Calculated properties

Within PBEsol ΔSCF on r2SCAN+rVV10 geometries, a surface Ru atom (bonded to 6 Al and 4 Ru, and to F of the adsorbate; level with the adsorbate-free surface's top heavy atom; one of 2 alike) beside reacted SiF4 (split into F3Si (on Ru) and F (on Al and Ru)) on clean RuAl(110) (surface concentration Γ = 1.00 nm⁻²) (remark: its lab check passed, but had no case like this; other products may be lower) is found to have a Ru 3d5/2 BE shift from the substrate signal of -0.12 eV.